{"formula": "GaP(111)A/GaAs(111)B, lattice match 4", "xc": "r²SCAN+rVV10", "remark": "not checked against measurements", "valence-band offset (GaP minus GaAs) [eV]": -0.44, "conduction-band offset (GaP minus GaAs) [eV]": 0.41}
{"formula": "CuAlTe2(001)/MgGeAs2(001), lattice match 2", "xc": "HSE06", "remark": "not checked against measurements", "valence-band offset (CuAlTe2 minus MgGeAs2) [eV]": 0.55, "conduction-band offset (CuAlTe2 minus MgGeAs2) [eV]": 1.13}
{"formula": "Pnma YF3(101) on I41/a SrZnF4(112)", "xc": "r²SCAN+rVV10 with HSE06 band edges", "valence-band offset (YF3 minus SrZnF4) [eV]": -0.61, "conduction-band offset (YF3 minus SrZnF4) [eV]": 2.05}
{"formula": "InGaP2(100) [zincblende (110)]/ZnSe(110)", "xc": "HSE06", "remark": "not checked against measurements", "valence-band offset (InGaP2 minus ZnSe) [eV]": 0.61, "conduction-band offset (InGaP2 minus ZnSe) [eV]": 0.06}
{"formula": "CdSnP2(110)/InGaP2(100) [zincblende (110)]", "xc": "r²SCAN+rVV10 with dielectric-dependent hybrid r²SCAN band edges", "remark": "not checked against measurements", "valence-band offset (CdSnP2 minus InGaP2) [eV]": 0.05, "conduction-band offset (CdSnP2 minus InGaP2) [eV]": -0.56}
{"formula": "ZnGa2O4(110)/LaInO3(001)", "xc": "r²SCAN+rVV10 with HSE06 band edges", "valence-band offset (ZnGa2O4 minus LaInO3) [eV]": -0.79, "conduction-band offset (ZnGa2O4 minus LaInO3) [eV]": -0.72}
{"formula": "ZnCl2(010)/ZnTe(110)", "xc": "r²SCAN+rVV10 with HSE06 band edges", "valence-band offset (ZnCl2 minus ZnTe) [eV]": -2.50, "conduction-band offset (ZnCl2 minus ZnTe) [eV]": 1.03}
{"formula": "P-4m2 AlInAs2(100) [zincblende (110)] on R-3m RbLuSe2(10-14)", "xc": "r²SCAN+rVV10 with HSE06 band edges", "valence-band offset (AlInAs2 minus RbLuSe2) [eV]": 0.50, "conduction-band offset (AlInAs2 minus RbLuSe2) [eV]": -0.75}
{"formula": "MgBe2N2(0001)/WS2(0001)", "xc": "r²SCAN+rVV10 with HSE06 band edges", "valence-band offset (MgBe2N2 minus WS2) [eV]": 0.55, "conduction-band offset (MgBe2N2 minus WS2) [eV]": 4.47}
{"formula": "Li2CeP2(0001)/SiO2(001) (P41212)", "xc": "r²SCAN+rVV10 with HSE06 band edges", "valence-band offset (Li2CeP2 minus SiO2) [eV]": 3.81, "conduction-band offset (Li2CeP2 minus SiO2) [eV]": -2.31}
{"formula": "Pm-3m SrTiO3(110) on P-4m2 AlInP2(100) [zincblende (110)]", "xc": "r²SCAN+rVV10 with HSE06 band edges", "valence-band offset (SrTiO3 minus AlInP2) [eV]": -3.15, "conduction-band offset (SrTiO3 minus AlInP2) [eV]": -2.00}
{"formula": "CaZn2As2(10-11)/Ag3PS4(010)", "xc": "r²SCAN+rVV10 with HSE06 band edges", "valence-band offset (CaZn2As2 minus Ag3PS4) [eV]": 1.27, "conduction-band offset (CaZn2As2 minus Ag3PS4) [eV]": 0.18}
{"formula": "La2Si2O7(011)/SrCN2(01-12)", "xc": "r²SCAN+rVV10 with HSE06 band edges", "valence-band offset (La2Si2O7 minus SrCN2) [eV]": -1.54, "conduction-band offset (La2Si2O7 minus SrCN2) [eV]": 1.00}
{"formula": "Pa-3 RuTe2(100) on P63/mmc MnTe(10-10)", "xc": "r²SCAN+rVV10 with HSE06 band edges", "valence-band offset (RuTe2 minus MnTe) [eV]": -0.76, "conduction-band offset (RuTe2 minus MnTe) [eV]": -1.12}
{"formula": "P-43n Ag3PO4(110) on Fm-3m SrF2(110)", "xc": "r²SCAN+rVV10 with HSE06 band edges", "valence-band offset (Ag3PO4 minus SrF2) [eV]": 3.86, "conduction-band offset (Ag3PO4 minus SrF2) [eV]": -3.45}
{"formula": "monoclinic HfO2(10-1)/Ba2OTe(001)", "xc": "r²SCAN+rVV10 with HSE06 band edges", "valence-band offset (HfO2 minus Ba2OTe) [eV]": -2.47, "conduction-band offset (HfO2 minus Ba2OTe) [eV]": 0.78}
{"formula": "rhombohedral BaTiO3(11-20)/InGaO3(11-20)", "xc": "r²SCAN+rVV10 with HSE06 band edges", "valence-band offset (BaTiO3 minus InGaO3) [eV]": 0.37, "conduction-band offset (BaTiO3 minus InGaO3) [eV]": 0.74}
{"formula": "CuGaTe2(103)/AgGaSe2(103)", "xc": "r²SCAN+rVV10 with HSE06 band edges", "remark": "not checked against measurements", "valence-band offset (CuGaTe2 minus AgGaSe2) [eV]": 0.76, "conduction-band offset (CuGaTe2 minus AgGaSe2) [eV]": 0.58}
{"formula": "Ag2ZnSiS4(010)/TlInS2(0001)", "xc": "r²SCAN+rVV10 with HSE06 band edges", "valence-band offset (Ag2ZnSiS4 minus TlInS2) [eV]": -1.19, "conduction-band offset (Ag2ZnSiS4 minus TlInS2) [eV]": 1.00}
{"formula": "MgGeP2(100)/Ta3N5(110)", "xc": "r²SCAN+rVV10 with HSE06 band edges", "valence-band offset (MgGeP2 minus Ta3N5) [eV]": 0.86, "conduction-band offset (MgGeP2 minus Ta3N5) [eV]": 0.71}
{"formula": "I-42d ZnSnAs2(110) on P-4m2 InGaP2(112) [zincblende (110)], fit 3", "xc": "r²SCAN+rVV10", "remark": "not checked against measurements", "valence-band offset (ZnSnAs2 minus InGaP2) [eV]": 0.44, "conduction-band offset (ZnSnAs2 minus InGaP2) [eV]": -0.66}
{"formula": "P-4m2 CdZnTe2(100) [zincblende (110)] on I-42d AgAlTe2(110), fit 4", "xc": "r²SCAN+rVV10 with HSE06 band edges", "remark": "this method missed its lab check", "valence-band offset (CdZnTe2 minus AgAlTe2) [eV]": 0.12, "conduction-band offset (CdZnTe2 minus AgAlTe2) [eV]": -0.32}
{"formula": "RbF(100)/BaSrTi2O6(110) [perovskite (100)]", "xc": "r²SCAN+rVV10 with HSE06 band edges", "valence-band offset (RbF minus BaSrTi2O6) [eV]": -2.63, "conduction-band offset (RbF minus BaSrTi2O6) [eV]": 1.80}
{"formula": "hexagonal MoS2(0001)/WSe2(0001)", "xc": "r²SCAN+rVV10 with HSE06 band edges", "valence-band offset (MoS2 minus WSe2) [eV]": -0.58, "conduction-band offset (MoS2 minus WSe2) [eV]": -0.55, "measured": "the interface of WSe2 with MoS2: valence band offset = 0.83 eV (in size, atomically thin van der Waals heterostructure, micro-beam XPS and STM/STS), conduction band offset = 0.76 eV (WSe2's edge is the higher, stacked monolayer heterobilayer)"}